Within r2SCAN+rVV10, a parallel-aligned MoS₂ bilayer undergoing in-plane interlayer translation from AbA BcB to AbA CaC registry (under +2% biaxial strain, stacking listed bottom to top, anions in uppercase) (remark: this method missed its lab check) is found to have a shear domain wall width (Frenkel-Kontorova model) of 3.83 nm.

Within optB86b-vdW, a parallel bilayer of WS2 sliding from AbA BcB to AbA CaC stacking (under a vertical pressure of 1 GPa, sites lettered from the bottom, anions in capitals) (remark: the same calculation in r2SCAN+rVV10 missed its lab check; sensitive to the choice of valence shells) is found to have a shear domain wall width (Frenkel-Kontorova model) of 3.65 nm.

Within rev-vdW-DF2, a parallel-aligned WSe₂ bilayer undergoing in-plane interlayer translation from AbA BcB to AbA CaC registry (stacking written from the bottom layer up, anion sites capitalized) (remark: the same calculation in r2SCAN+rVV10 missed its lab check; sensitive to the choice of valence shells) is found to have a shear domain wall width (Frenkel-Kontorova model) of 4.08 nm.

Within rev-vdW-DF2, an antiparallel bilayer of PtS2 sliding from AbC AcB to AbC BaC stacking (under a vertical pressure of 2 GPa, sites lettered from the bottom, anions in capitals) (remark: the same calculation in r2SCAN+rVV10 missed its lab check; sensitive to the choice of valence shells) is found to have a shear domain wall width (Frenkel-Kontorova model) of 2.28 nm.

Within r2SCAN+rVV10, a parallel-aligned MoSe₂ bilayer undergoing in-plane interlayer translation from AbA BcB to AbA CaC registry (under -4% biaxial strain, stacking listed bottom to top, anions in uppercase) (remark: this method missed its lab check) is found to have a shear domain wall width (Frenkel-Kontorova model) of 4.85 nm.

a parallel bilayer of BN sliding from Ab Bc to Ab Ca stacking (under a vertical pressure of 8 GPa, sites lettered from the bottom, anions in capitals) was studied in rev-vdW-DF2 (remark: the same calculation in r2SCAN+rVV10 missed its lab check; sensitive to the choice of valence shells), where its shear domain wall width (Frenkel-Kontorova model) equals 3.89 nm.

Within optB86b-vdW, an antiparallel bilayer of PtSe2 sliding from AbC AcB to AbC BaC stacking (at +2% biaxial strain, sites lettered from the bottom, anions in capitals) (remark: the same calculation in r2SCAN+rVV10 missed its lab check; sensitive to the choice of valence shells) is found to have a shear domain wall width (Frenkel-Kontorova model) of 2.71 nm.

Within r2SCAN+rVV10, parallel-stacked bilayer H-MoTe₂ sliding from AbA BcB to AbA CaC (under +2% biaxial strain, stacking listed bottom to top, anions in uppercase) (remark: this method missed its lab check) is found to have a shear domain wall width (Frenkel-Kontorova model) of 3.32 nm.